Formula, Space group, experiment, Functional, Result
Cd12As7Te2, #12, -, r2SCAN, mass density 6.05 g/cm^3; atomisation energy per atom 2.00 eV atom⁻¹; Fermi-level density of states 0.207 per eV per atom
Lu2Si4CN6, P21/c, -, r2SCAN, mass density 6.25 g/cm^3; energy relative to competing phases -27 meV/atom; atomisation energy per atom 6.28 eV atom⁻¹
Ir5Cd2GaB2, #127, -, r2SCAN, mass density 15.74 g/cm^3; atomisation energy per atom 5.55 eV atom⁻¹; Fermi-level density of states 0.243 per eV per atom
Ce2BiO6, #139, -, r2SCAN+rVV10, mass density 8.11 g/cm^3; energy relative to competing phases 81 meV/atom; atomisation energy per atom 5.97 eV atom⁻¹; Fermi-level density of states 0.28 per eV per atom
Cs2Ag2PtTe3, #11, -, r2SCAN, mass density 6.63 g/cm^3; energy relative to competing phases 100 meV/atom; atomisation energy per atom 3.06 eV atom⁻¹; Fermi-level density of states 0.28 per eV per atom
Mo19N27, #157, -, r2SCAN, mass density 7.95 g/cm^3; atomisation energy per atom 5.63 eV atom⁻¹; Fermi-level density of states 0.16 per eV per atom
GaNb4S9, #156, -, r2SCAN+rVV10, mass density 3.34 g/cm^3; atomisation energy per atom 5.12 eV atom⁻¹; Fermi-level density of states 0.523 per eV per atom
sodium triborate, #33, "(Na2O)0.25(B2O3)0.75 (alloy, amorphous): density 2.266 g/cm³ (annealed glass, batch composition, Archimedes in kerosene)", r2SCAN+rVV10, mass density 2.61 g/cm^3; energy relative to competing phases -1 meV/atom; atomisation energy per atom 6.39 eV atom⁻¹
Sr2FeMoO6, Fm-3m, "Sr2FeMoO6 (double perovskite, P4/mmm): density 5714 kg/m³, or 5.714 g/cm³", r2SCAN, mass density 5.72 g/cm^3; energy relative to competing phases -5 meV/atom; atomisation energy per atom 5.68 eV atom⁻¹; Fermi-level density of states 0.16 per eV per atom
molybdic anhydride, #146, MoO3 (Pnma): density 4.7 g/cm³ (given as relative density), r2SCAN+U, mass density 3.46 g/cm^3; energy relative to competing phases 28 meV/atom
Ag2CdSnSe2S2, Pc, -, r2SCAN+rVV10, mass density 5.38 g/cm^3; energy relative to competing phases 12 meV/atom; atomisation energy per atom 3.25 eV atom⁻¹
Heusler Ru2TiSn, Fm-3m, -, r2SCAN, mass density 10.02 g/cm^3; energy relative to competing phases -137 meV/atom; atomisation energy per atom 5.78 eV atom⁻¹
CeTi7N8, #225, -, r2SCAN, mass density 5.93 g/cm^3; atomisation energy per atom 6.47 eV atom⁻¹; Fermi-level density of states 0.475 per eV per atom
Ta2WS6, #193, -, PBEsol, mass density 7.35 g/cm^3; energy relative to competing phases 13 meV/atom; Fermi-level density of states 0.53 per eV per atom
Rb4NaLi3O4, Cm, -, r2SCAN+rVV10, mass density 3.69 g/cm^3; energy relative to competing phases 38 meV/atom; atomisation energy per atom 3.18 eV atom⁻¹
Ba4CaSiOTe2, #140, -, r2SCAN+rVV10, mass density 4.75 g/cm^3; energy relative to competing phases 184 meV/atom; atomisation energy per atom 4.29 eV atom⁻¹
Au2Zr5N4, #164, -, r2SCAN, mass density 9.58 g/cm^3; energy relative to competing phases 98 meV/atom; atomisation energy per atom 6.45 eV atom⁻¹; Fermi-level density of states 0.44 per eV per atom
MgAl3SnN5, I-4, -, r2SCAN, mass density 4.17 g/cm^3; energy relative to competing phases 79 meV/atom; atomisation energy per atom 5.07 eV atom⁻¹
Ta2W5, #12, -, r2SCAN, mass density 18.53 g/cm^3; energy relative to competing phases 13 meV/atom; atomisation energy per atom 8.06 eV atom⁻¹; Fermi-level density of states 0.40 per eV per atom
TaPd24Cu2Zn10Al11, #164, -, r2SCAN, mass density 9.36 g/cm^3; energy relative to competing phases 31 meV/atom; Fermi-level density of states 0.38 per eV per atom
Hf2RuOs, #225, -, r2SCAN, mass density 15.86 g/cm^3; energy relative to competing phases -4 meV/atom; atomisation energy per atom 7.61 eV atom⁻¹; Fermi-level density of states 0.14 per eV per atom
Co2Ga2GeSb, #160, -, PBEsol, mass density 7.96 g/cm^3; energy relative to competing phases 116 meV/atom; Fermi-level density of states 0.67 per eV per atom
Ca2Hg5In, #59, -, r2SCAN+rVV10, mass density 10.33 g/cm^3; energy relative to competing phases 13 meV/atom; atomisation energy per atom 1.79 eV atom⁻¹; Fermi-level density of states 0.40 per eV per atom
Hf2NbSb2, #129, -, r2SCAN, mass density 10.58 g/cm^3; atomisation energy per atom 5.34 eV atom⁻¹; Fermi-level density of states 0.307 per eV per atom